Computed values

crystal, theory, remark, result
ZnS0.4375Se0.5625/GaP0.9375Sb0.0625 interface on a (110) GaP0.9375Sb0.0625 substrate, HSE06+SOC, this method failed a lab check: barrier for electrons, conduction band offset of GaP0.9375Sb0.0625 with respect to ZnS0.4375Se0.5625 0.104 eV
1L-MoSe2 on a TaS2 electrode, r2SCAN+rVV10, -, rigid work of separation 0.367 J/m^2; interfacial separation d_int 3.164 Å; WF of the contact 6.133 eV; vacuum level (VL) shift due to the added sheet -0.546 eV